Computed values

MoP2S2 (P-3m1) by r2SCAN+rVV10 => density 3.82 g/cc, formation energy ΔE_cp relative to the most competing phases 24 meV/atom, cohesive energy per atom 4.42 eV per atom
LuMoGe (Cmcm) by r2SCAN => density 10.33 g/cc, formation energy ΔE_cp relative to the most competing phases 221 meV/atom, cohesive energy per atom 4.99 eV per atom, total density of states (TDOS) at E_F 0.67 per eV per atom
Mn3Se2S (P-6m2) by r2SCAN+rVV10 => density 5.23 g/cc, formation energy ΔE_cp relative to the most competing phases 91 meV/atom, cohesive energy per atom 4.04 eV per atom
MnFe2B2 (Cmmm) by r2SCAN => density 6.82 g/cc, formation energy ΔE_cp relative to the most competing phases 79 meV/atom, cohesive energy per atom 5.24 eV per atom, total density of states (TDOS) at E_F 0.25 per eV per atom
BaTi2Se5 (Cm) by r2SCAN => density 5.18 g/cc, cohesive energy per atom 4.58 eV per atom
LiBaCuGeSe4 (I-4) by r2SCAN+rVV10 => density 4.98 g/cc, formation energy ΔE_cp relative to the most competing phases 27 meV/atom, cohesive energy per atom 3.92 eV per atom
CaLa2PtO6 (P21/m), no spin by r2SCAN => density 6.88 g/cc, cohesive energy per atom 6.00 eV per atom
Ta2TcO7 (I-4m2) by r2SCAN => density 7.09 g/cc, formation energy ΔE_cp relative to the most competing phases 68 meV/atom, cohesive energy per atom 6.80 eV per atom
Au3IrOF4 (P-1) by r2SCAN => density 10.53 g/cc, formation energy ΔE_cp relative to the most competing phases 25 meV/atom, cohesive energy per atom 3.58 eV per atom, total density of states (TDOS) at E_F 0.20 per eV per atom
Ta2Se5 (Pmmn) by r2SCAN+rVV10 => density 7.50 g/cc, formation energy ΔE_cp relative to the most competing phases 78 meV/atom, cohesive energy per atom 5.07 eV per atom, total density of states (TDOS) at E_F 0.20 per eV per atom
GeV4S8 (F-43m) by r2SCAN => density 3.77 g/cc, formation energy ΔE_cp relative to the most competing phases 4 meV/atom, cohesive energy per atom 4.59 eV per atom; vs observed: density 3.932 g/cm³ (cubic, calculated from X-ray cell)
Ti2MoMn (Fm-3m) by PBEsol => density 7.21 g/cc, formation energy ΔE_cp relative to the most competing phases 101 meV/atom, total density of states (TDOS) at E_F 1.63 per eV per atom
In33As28S7 (R3) by r2SCAN+rVV10 => density 5.30 g/cc, formation energy ΔE_cp relative to the most competing phases 22 meV/atom, cohesive energy per atom 3.27 eV per atom, total density of states (TDOS) at E_F 0.08 per eV per atom
TiAg5Hg (P4/nmm) by r2SCAN => density 10.54 g/cc, formation energy ΔE_cp relative to the most competing phases 21 meV/atom, cohesive energy per atom 2.80 eV per atom, total density of states (TDOS) at E_F 0.38 per eV per atom
MnCrOF2 (P21) by r2SCAN+U => density 4.37 g/cc, formation energy ΔE_cp relative to the most competing phases 87 meV/atom
Th4AuAs3 (R-3m) by r2SCAN+rVV10 => density 10.28 g/cc, formation energy ΔE_cp relative to the most competing phases 44 meV/atom, cohesive energy per atom 6.12 eV per atom, total density of states (TDOS) at E_F 0.58 per eV per atom
BaPtI6 (R-3), spin polarisation off by r2SCAN => density 5.57 g/cc, cohesive energy per atom 2.77 eV per atom
YNi4PSe4 (R3) by r2SCAN+rVV10 => density 5.84 g/cc, formation energy ΔE_cp relative to the most competing phases 75 meV/atom, cohesive energy per atom 4.63 eV per atom, total density of states (TDOS) at E_F 0.40 per eV per atom
La2HfO5 (C2/c) by r2SCAN => density 7.85 g/cc, cohesive energy per atom 7.32 eV per atom
TlPb2BiO4 (P4mm) by r2SCAN+rVV10 => density 9.30 g/cc, formation energy ΔE_cp relative to the most competing phases 13 meV/atom, cohesive energy per atom 3.99 eV per atom
TiFeZn (P3m1) by r2SCAN => density 6.67 g/cc, formation energy ΔE_cp relative to the most competing phases 36 meV/atom, cohesive energy per atom 3.83 eV per atom, total density of states (TDOS) at E_F 0.58 per eV per atom
Al3MoO6 (R-3) by r2SCAN+U => density 4.81 g/cc, formation energy ΔE_cp relative to the most competing phases 87 meV/atom
MgW2CN2 (P63/mmc) by r2SCAN => density 12.04 g/cc, formation energy ΔE_cp relative to the most competing phases 0 meV/atom, cohesive energy per atom 6.58 eV per atom, total density of states (TDOS) at E_F 0.05 per eV per atom
NbAl2C3 (P63/mmc) by r2SCAN+rVV10 => density 4.48 g/cc, formation energy ΔE_cp relative to the most competing phases 96 meV/atom, cohesive energy per atom 6.49 eV per atom, total density of states (TDOS) at E_F 0.09 per eV per atom